r²SCAN run on orthorhombic zirconium platinum germanide ZrPtGe (Pnma, orthorhombic) finished: ΔHf = -1.07 eV/atom
a search for hops corrected in HSE06 (with a learned potential, which alone relaxed some or all structures) run on Zn2ScTi2NbO10 (Pbcm), ion: O, by: vacancy, directions: 1 (remark: here with no correction for the supercell's size) finished: HSE06 hybrid-functional diffusion barrier of oxygen vacancies along the easiest route = 0.29 eV
r²SCAN run on tetragonal Sr5CdP2F (I4/mcm, tetragonal) finished: average volume per atom = 29.7 Å^3/atom
r²SCAN run on rhombohedral intermetallic NbAl12 (R-3, rhombohedral) finished: average volume per atom = 16.1 Å^3/atom
r²SCAN+rVV10 run on cubic lithium nickel antimonide LiNiSb (1 1 1) (F-43m, cubic), no spin finished: E_surf = 1.05 J/m2
r²SCAN run on rhombohedral palladium sulfide Pd8S (R-3m, rhombohedral) (remark: the magnetic order is undecided) finished: magnetic moment per atom = 0.14 μ_B/atom
r²SCAN run on Zr2Ni5Rh (Amm2) (remark: the magnetic order is undecided) finished: highest magnetic moment on any atom = 0.14 μ_B, saturation magnetization = 0.05 T, absolute spin polarisation at the Fermi level = 72 %, lowest energy among non-FM spin configurations, referenced to FM = 2 meV per magnetic atom
r²SCAN run on tetragonal intermetallic Co5Ir2Pd8 (I4/m, tetragonal) finished: magnetic moment per atom = 0.99 μ_B/atom
HSEsol run on Ca8Hf3GeO16 (P21/m) finished: calculated VBM–CBM gap = 5.08 eV
HSE06, as a correction to r²SCAN+rVV10 run on YSc3C3 (P213), (110) surface finished: ionization energy of the lowest-energy surface (HSE06) = 3.45 eV, electron affinity (EA) from the HSE06 hybrid functional = 2.29 eV
r²SCAN run on orthorhombic intermetallic Ti15Ga5Sn4 (Cmcm, orthorhombic), nitrogen interstitial finished: N–host binding energy for a single guest atom = 4.05 eV, relaxation volume of one N interstitial = -2.1 Å³, total magnetic moment of the cell with one extra N atom relative to the pristine cell = 0.39 μ_B
r²SCAN run on cubic vanadium cobalt arsenide VCoAs (F-43m, cubic) finished: density = 7.35 g/cm³, decomposition energy ΔEd (compound minus competing phases) = 69 meV per atom, E_coh per atom = 4.46 eV/atom, density of states at the Fermi level = 0.80 per eV per atom